Computed values

rev-vdW-DF2 run on bare monoclinic ZrO2(-111), ordered monolayer of the carboxylic acid C12H24O3 (R-COOH → RCOO* + H*, R = 11-hydroxyundecyl, H* on a surface anion), 2.25 molecules per nm², 1 per cell finished: n(gauche) for the tail bonds = 1 per cell, mean count of surface attachment bonds = 2 per molecule, mean O_ads–Zr_surf bond length = 2.22 Å
rev-vdW-DF2 run on pristine GaN(10-10), ordered monolayer of the carboxylic acid C13H23F3O2 (R-COOH → RCOO* + H*, R = 12,12,12-trifluorododecyl, H* on a surface anion), 2.43 molecules per nm², 2 per cell finished: n(gauche) for the tail bonds = 0 per cell, mean count of surface attachment bonds = 2 per molecule, mean O_ads–Ga_surf bond length = 1.99 Å
rev-vdW-DF2 run on bare rutile TiO2(110), ordered monolayer of the carboxylic acid C19H38O2 (R-COOH → RCOO* + H*, R = octadecyl, H* on a surface anion), 3.49 molecules per nm², 2 per cell (remark: sensitive to the slab's thickness) finished: n(gauche) for the tail bonds = 0 per cell, mean count of surface attachment bonds = 1.5 per molecule, mean O_ads–Ti_surf bond length = 2.04 Å
rev-vdW-DF2 run on bare Ta(110) surface, ordered monolayer of the phosphonic acid C12H24F3O3P (R-PO(OH)2 → RPO3H* + ½ H2, R = 12,12,12-trifluorododecyl), 3.72 molecules per nm², 2 per cell finished: n(gauche) for the tail bonds = 0 per cell, mean count of surface attachment bonds = 3 per molecule, mean O_ads–Ta_surf bond length = 2.24 Å
rev-vdW-DF2 run on bare Al(111) surface, ordered monolayer of the alkyne C14H26 (R-C≡CH → RCC* + ½ H2, R = dodecyl), 3.63 molecules per nm², 1 per cell finished: n(gauche) for the tail bonds = 0 per cell, mean count of surface attachment bonds = 2 per molecule, mean C_ads–Al_surf bond length = 2.17 Å
rev-vdW-DF2 run on bare tetragonal SrTiO3(001), TiO2-ended, ordered monolayer of the thiol C4H10S (R-SH → RS* + H*, R = butyl, H* on a surface anion), 4.95 molecules per nm², 3 per cell (remark: protons moved, so the layer isn't quite the equation's product) finished: n(gauche) for the tail bonds = 0 per cell, mean count of surface attachment bonds = 1 per molecule, mean S_ads–Ti_surf bond length = 2.46 Å
rev-vdW-DF2 run on Si(111), with one H on each top Si atom, ordered monolayer of the alkene C8H7F9 (Si-H* + R-CH=CH2 → Si-CH2CH2R*, R = 1H,1H,2H,2H-perfluorohexyl), 2.61 molecules per nm², 1 per cell finished: n(gauche) for the tail bonds = 0 per cell, mean count of surface attachment bonds = 1 per molecule, d(C_mol–Si_surf) = 1.92 Å
rev-vdW-DF2 run on uncoated rutile-phase GeO2(110), ordered monolayer of the carboxylic acid C5H10O2 (R-COOH → RCOO* + H*, R = butyl, H* on a surface anion), 4.2 molecules per nm², 3 per cell (remark: sensitive to the slab's thickness; protons moved, so the layer isn't quite the equation's product) finished: n(gauche) for the tail bonds = 0 per cell, mean count of surface attachment bonds = 1.33 per molecule, mean O_ads–Ge_surf bond length = 2.01 Å
rev-vdW-DF2 run on pristine MgO(100), ordered monolayer of the phosphonic acid C12H27O3P (R-PO(OH)2 → RPO3H* + H*, R = dodecyl, H* on a surface anion), 3.79 molecules per nm², 1 per cell finished: n(gauche) for the tail bonds = 0 per cell, mean count of surface attachment bonds = 2 per molecule, mean O_ads–Mg_surf bond length = 2.05 Å
rev-vdW-DF2 run on bare Au(111) surface, ordered monolayer of the sulfonic acid C4H10O3S (R-SO3H → RSO3* + ½ H2, R = butyl), 4.58 molecules per nm², 1 per cell (remark: without the herringbone reconstruction) finished: n(gauche) for the tail bonds = 0 per cell, mean count of surface attachment bonds = 3 per molecule, mean O_ads–Au_surf bond length = 2.37 Å
rev-vdW-DF2 run on bare Rh(111), ordered monolayer of the phosphonic acid C11H25O4P (R-PO(OH)2 → RPO3H* + ½ H2, R = 11-hydroxyundecyl), 4.6 molecules per nm², 2 per cell finished: n(gauche) for the tail bonds = 0 per cell, mean count of surface attachment bonds = 2 per molecule, mean O_ads–Rh_surf bond length = 2.12 Å
rev-vdW-DF2 run on bare tetragonal W2N(001), of the β-Mo2N type, ordered monolayer of the thiol C12H26S (R-SH → RS* + ½ H2, R = dodecyl), 5.46 molecules per nm², 1 per cell finished: n(gauche) for the tail bonds = 0 per cell, mean count of surface attachment bonds = 2 per molecule, mean S_ads–W_surf bond length = 2.54 Å
rev-vdW-DF2 run on bare hexagonal La2O3(0001), ordered monolayer of the carboxylic acid C13H26O2 (R-COOH → RCOO* + H*, R = dodecyl, H* on a surface anion), 2.99 molecules per nm², 2 per cell (remark: includes a rearrangement of the surface) finished: n(gauche) for the tail bonds = 0 per cell, mean count of surface attachment bonds = 4 per molecule, mean O_ads–La_surf bond length = 2.78 Å
rev-vdW-DF2 run on bare Cu(110) surface, ordered monolayer of the amine C4H11N (R-NH2 → RNH2*, R = butyl), 3.72 molecules per nm², 1 per cell finished: n(gauche) for the tail bonds = 0 per cell, mean count of surface attachment bonds = 1 per molecule, d(N_mol–Cu_surf) = 2.09 Å
rev-vdW-DF2 run on hydroxylated rutile SnO2(110), with 4.7 terminal OH and 4.7 bridging OH per nm², ordered monolayer of the aminosilane C16H37NSi (O-H* + R-SiMe2(NMe2) → O-SiMe2R* + HNMe2, R = dodecyl), 3.11 molecules per nm², 2 per cell (remark: sensitive to the slab's thickness) finished: n(gauche) for the tail bonds = 1 per cell, mean count of surface attachment bonds = 1 per molecule, mean Si_ads–O_surf bond length = 1.71 Å
rev-vdW-DF2 run on pristine AlN(10-10), ordered monolayer of the alcohol C12H26O (R-OH → RO* + H*, R = dodecyl, H* on a surface anion), 4.32 molecules per nm², 2 per cell finished: n(gauche) for the tail bonds = 0 per cell, mean count of surface attachment bonds = 1 per molecule, mean O_ads–Al_surf bond length = 1.75 Å
rev-vdW-DF2 run on bare Ag(111) surface, ordered monolayer of the alkyne C6H10 (R-C≡CH → RCC* + ½ H2, R = butyl), 5.56 molecules per nm², 2 per cell finished: n(gauche) for the tail bonds = 0 per cell, mean count of surface attachment bonds = 3 per molecule, mean C_ads–Ag_surf bond length = 2.28 Å
rev-vdW-DF2 run on Ta-terminated (0001) face of θ-TaN, ordered monolayer of the thiol C12H26S (R-SH → RS* + ½ H2, R = dodecyl), 4.48 molecules per nm², 1 per cell finished: n(gauche) for the tail bonds = 0 per cell, mean count of surface attachment bonds = 3 per molecule, mean S_ads–Ta_surf bond length = 2.55 Å
rev-vdW-DF2 run on pristine TiC(100), ordered monolayer of the amine C8H19N (R-NH2 → RNH2*, R = octyl), 4.29 molecules per nm², 2 per cell finished: n(gauche) for the tail bonds = 0 per cell, mean count of surface attachment bonds = 1 per molecule, mean N_ads–Ti_surf bond length = 2.38 Å
rev-vdW-DF2 run on bare wurtzite ZnO(10-10), ordered monolayer of the thiol C11H25NS (R-SH → RS* + H*, R = 11-aminoundecyl, H* on a surface anion), 2.98 molecules per nm², 1 per cell finished: n(gauche) for the tail bonds = 0 per cell, mean count of surface attachment bonds = 2 per molecule, mean S_ads–Zn_surf bond length = 2.42 Å
rev-vdW-DF2 run on bare WC(0001), ending in W, ordered monolayer of the amine C12H27N (R-NH2 → RNH2*, R = dodecyl), 3.9 molecules per nm², 2 per cell finished: n(gauche) for the tail bonds = 0 per cell, mean count of surface attachment bonds = 1 per molecule, mean N_ads–W_surf bond length = 2.33 Å
rev-vdW-DF2 run on 4H-SiC (0001) bearing a single OH on each uppermost Si atom, ordered monolayer of the aminosilane C12H29NSi (O-H* + R-SiMe2(NMe2) → O-SiMe2R* + HNMe2, R = octyl), 2.04 molecules per nm², 1 per cell (remark: on the hexagonally stacked one of this polytype's two terraces) finished: n(gauche) for the tail bonds = 0 per cell, mean count of surface attachment bonds = 1 per molecule, d(Si_mol–O_surf) = 1.68 Å
rev-vdW-DF2 run on bare Ni(111) surface, ordered monolayer of the carboxylic acid C11H5F17O2 (R-COOH → RCOO* + ½ H2, R = 1H,1H,2H,2H-perfluorodecyl), 2.4 molecules per nm², 1 per cell finished: n(gauche) for the tail bonds = 0 per cell, mean count of surface attachment bonds = 2 per molecule, mean O_ads–Ni_surf bond length = 1.94 Å